Crystal; Space group; System; Functional; Remark; Result; experiment
InGa3P2Sb2; P-4m2; (001) biaxial strain, ε = -3%; r2SCAN; -; softest optical mode frequency at q = 0 (negative if unstable) 49.76 cm-1; -
Sc2CuO4; P4/ncc; -; PBEsol; not the ground state; softest optical mode frequency at q = 0 (negative if unstable) 130.6 cm-1; -
Sc2NbGaC; P4/mmm; -; HISS; -; softest optical mode frequency at q = 0 (negative if unstable) 116.5 cm-1; -
AsP; P-3m1; -; vdW-DF-C09; doubtful: it relaxed to a cell whose proportions differ from the given one's by over 8%; softest optical mode frequency at q = 0 (negative if unstable) 42.38 cm-1; -
Pb4S2SeTe; I-4m2; -; LDA; -; softest optical mode frequency at q = 0 (negative if unstable) -43.69 cm-1; -
NaSnH; P21/m; -; PET-MAD-S 1.6 (machine-learned potential); -; softest optical mode frequency at q = 0 (negative if unstable) 80.87 cm-1; -
RaP2O6; P-31m; at the lattice parameters of RaAs2O6; r2SCAN; -; "softest optical mode frequency at q = 0 (negative if unstable) 78.66 cm-1; ε_∞ (isotropic average) 3.193; static refractive index n(0) averaged over directions 1.787; linear birefringence (e-ray index minus o-ray index) -0.086"; -
Ca2MnO2Cl2; I4/mmm; -; rVV10; -; softest optical mode frequency at q = 0 (negative if unstable) 92.15 cm-1; -
Sc4Al3N7; R3m; -; r2SCAN; -; "softest optical mode frequency at q = 0 (negative if unstable) 100.1 cm-1; ε_∞ (isotropic average) 7.736; static refractive index n(0) averaged over directions 2.781"; -
VW2MoSi8; Pmmm; -; PBEsol; -; "softest optical mode frequency at q = 0 (negative if unstable) 150.8 cm-1; λ_e-ph 0.190; electronic MFP λ_e (T = 300 K) 10.81 nm"; -
NiRhAl2; Fm-3m; -; PBEsol; -; softest optical mode frequency at q = 0 (negative if unstable) 168.6 cm-1; -
half-Heusler TiIrAs; F-43m; -; PET-OMAD-S+D3(BJ) (machine-learned potential); -; softest optical mode frequency at q = 0 (negative if unstable) 201.3 cm-1; -
RuPt; P4/mmm; -; LDA; -; softest optical mode frequency at q = 0 (negative if unstable) 165.7 cm-1; -
La2Rh4NiPdB2; I4/mmm; under uniaxial strain of +3% in the [001] direction; HISS; -; softest optical mode frequency at q = 0 (negative if unstable) 66.66 cm-1; -
Pb2SSe; C2/m; (001) plane strained biaxially by -3%, remaining dimensions unchanged; r2SCAN; -; softest optical mode frequency at q = 0 (negative if unstable) 39.45 cm-1; -
SiO2; P6322; -; r2SCAN+D4; -; "softest optical mode frequency at q = 0 (negative if unstable) -30.38 cm-1; static refractive index n(0) averaged over directions 1.448; linear birefringence (e-ray index minus o-ray index) 0.004"; "SiO2 (quartz (amethyst), P3121): size of the birefringence 0.009 (single crystal); SiO2 (quartz, P3121): refractive index 1.553 (at 589.3 nm, 293 K)"
Si3GeSn2; I-4m2; (001) biaxial strain, ε = +1%; PBEsol; -; "softest optical mode frequency at q = 0 (negative if unstable) 62.25 cm-1; isotropic average of the lattice thermal conductivity tensor at 300 K 42.25 W/(m·K); basal-plane (⊥ c) lattice thermal conductivity at T = 300 K 46.70 W/(m·K); average κ_L at 300 K (isotopically pure) 51.72 W/(m·K)"; -
K2SnSTe2; P3m1; -; PET-MAD-S 1.6 (machine-learned potential); -; softest optical mode frequency at q = 0 (negative if unstable) 41.65 cm-1; -
Re2S2SeTe; P3m1; -; rVV10; -; softest optical mode frequency at q = 0 (negative if unstable) 19.18 cm-1; -
CaZn2WO6; R3; -; r2SCAN; -; "softest optical mode frequency at q = 0 (negative if unstable) 79.54 cm-1; ε_∞ (isotropic average) 4.494; static refractive index n(0) averaged over directions 2.120; linear birefringence (e-ray index minus o-ray index) -0.046"; -
NbV3Ni8; Immm; (001) biaxial strain, ε = +0.5%; r2SCAN; -; softest optical mode frequency at q = 0 (negative if unstable) -70.05 cm-1; -
Sr2SnF8; C2/m; -; SevenNet-0 (machine-learned potential); -; softest optical mode frequency at q = 0 (negative if unstable) 84.84 cm-1; -
RhPdCuAl; F-43m; at p = 3 GPa; PET-MAD-S 1.6 (machine-learned potential); -; softest optical mode frequency at q = 0 (negative if unstable) 181.9 cm-1; -
MgPdZn2; I4/mmm; -; PET-MAD-S 1.6 (machine-learned potential); -; softest optical mode frequency at q = 0 (negative if unstable) 114.9 cm-1; -